monoclinic CoSi2Th2 in C2/m, No. 12 by DFT-r2SCAN => sizes of spin moments (with spin-orbit coupling, Co) 0.74 μB
RbGeSbTe3 in P21/m by DFT-HSE06 => calculated least direct gap 1.25 eV, calculated band gap with spin-orbit coupling 0.93 eV, calculated least direct gap with spin-orbit coupling 1.19 eV
hexagonal Ag3Au3Mg10 in P-62m, No. 189 by DFT-r2SCAN => resistivity times mean free path along worst axis 18.7 ×10⁻¹⁶ Ω m²
orthorhombic AuFe2Pt in Pmmm, No. 47 by DFT-r2SCAN => plasma frequency 6.36 eV, rms Fermi velocity 6.78 ×10⁵ m/s, resistivity times mean free path 10.3 ×10⁻¹⁶ Ω m², lowest plasma frequency 5.88 eV, highest plasma frequency 6.62 eV, resistivity times mean free path along best axis 8.43 ×10⁻¹⁶ Ω m²
rock-salt BrRb by r²SCAN+rVV10 => nearest neighbours (Rb–Br) 3.42 Å
ScAgSn in P-62m by DFT-r2SCAN => states at the Fermi level 0.18 per eV per atom
orthorhombic AgRbTe in Pmma, No. 51 by DFT-HSE06 => calculated least direct gap 1.93 eV, calculated band gap with spin-orbit coupling 1.88 eV, calculated least direct gap with spin-orbit coupling 1.88 eV
tetragonal Au5GaSb in P4/mmm, No. 123 by DFT-r2SCAN => quadrupole coupling size (Sb) 146 MHz, highest NQR line (Sb) 43.8 MHz
cubic InNiRhZn in F-43m, No. 216 by DFT-r2SCAN => reflectance (450 nm) 48 %, reflectance (550 nm) 52 %, reflectance (633 nm) 55 %, reflectance (650 nm) 55 %
tetragonal In2Pt8Sb in P4/mmm, No. 123 by DFT-r2SCAN => mean Bader basin volume (Pt) 18.2 Å³, mean Bader basin volume (In) 12.8 Å³, mean Bader basin volume (Sb) 16.4 Å³
monoclinic VBr2·2H2O in C2/m, No. 12 by r²SCAN+U+rVV10 => formation energy -1.2 eV per atom
hexagonal AlI3O9 in P63, No. 173 by r²SCAN shifted to the HSE06 gap => refractive index at 589 nm (across c) 2.09, refractive index at 589 nm (along c) 1.94
orthorhombic Ba3In5Pd6 in Immm, No. 71 by DFT-r2SCAN => interband ε2 (0.5 eV) 77, interband ε2 (0.75 eV) 42, interband ε2 (1 eV) 30, interband ε2 (1.25 eV) 23, interband ε2 (1.5 eV) 18, interband ε2 (2 eV) 12
La4Co2Pd in I-42d by DFT-r2SCAN => width of hyperbolic range 0.00 eV, mean interband ε2 from 800 to 2500 nm 47
rhombohedral AuBa2N in R-3m, No. 166 by r²SCAN+rVV10 => gap slope with pressure -32.9 meV/GPa, calculated gap slope with log volume 1.40 eV, calculated least direct gap slope with log volume 1.00 eV, hydrostatic bulk modulus 42.7 GPa
tetragonal Rh2YZn4 in P42/mnm, No. 136 by DFT-r2SCAN => interband ε2 (0.5 eV) 48, interband ε2 (0.75 eV) 47, interband ε2 (1 eV) 43, interband ε2 (1.25 eV) 30, interband ε2 (1.5 eV) 24, interband ε2 (2 eV) 21
Sc5Ir2Au2 in Cmce by DFT-r2SCAN => electrons per atom (filled shells, Sc 3d) 1.8, band centre from the Fermi level (filled shells, Sc 3d) -2.35 eV, electrons per atom (filled shells, Ir 5d) 8.2, band centre from the Fermi level (filled shells, Ir 5d) -2.99 eV, electrons per atom (filled shells, Au 5d) 9.6, band centre from the Fermi level (filled shells, Au 5d) -5.14 eV
tetragonal CsF13Sb4 in I-4, No. 82 by DFT-r2SCAN => electrons per atom (filled shells, Cs 5p) 6.0, band centre from the valence band top (filled shells, Cs 5p) -5.01 eV, electrons per atom (filled shells, Sb 5s) 1.7, band centre from the valence band top (filled shells, Sb 5s) -4.82 eV, electrons per atom (filled shells, Sb 5p) 1.2, band centre from the valence band top (filled shells, Sb 5p) -3.42 eV
tetragonal AuPd2 in I4/mmm, No. 139 by DFT-r2SCAN => resistivity times mean free path along worst axis 9.20 ×10⁻¹⁶ Ω m²
triclinic AuHgO2 in P-1, No. 2 by DFT-r2SCAN => formation energy -0.2 eV per atom
CrUMoO6 in P-31c by r²SCAN+U => electrons per atom (filled shells, Cr 3d) 4.1, band centre from the valence band top (filled shells, Cr 3d) -2.82 eV, electrons per atom (filled shells, U 6d) 1.6, band centre from the valence band top (filled shells, U 6d) -4.97 eV, electrons per atom (filled shells, U 5f) 2.4, band centre from the valence band top (filled shells, U 5f) -2.98 eV
rhombohedral CuO24P6Sb3 in R3, No. 146 by DFT-r2SCAN => effective density of valence states at 300 K 9.9e+20 per cm³, distance to the next valence band of its spin 0.00 eV, distance to the valence top of the other spin 0.08 eV
orthorhombic Al3Y2 in Immm, No. 71 by DFT-r2SCAN => electrons per atom (filled shells, Y 4d) 2.1, band centre from the Fermi level (filled shells, Y 4d) -1.52 eV, electrons per atom (filled shells, Al 3p) 2.3, band centre from the Fermi level (filled shells, Al 3p) -2.53 eV
SrAl2As2 in R-3m by r²SCAN+rVV10 => bulk over shear modulus 1.47, longitudinal sound speed 5.49 km/s, transverse sound speed 3.28 km/s, mean sound speed 3.63 km/s, Debye temperature 371 K, minimum lattice thermal conductivity 0.79 W/(m K)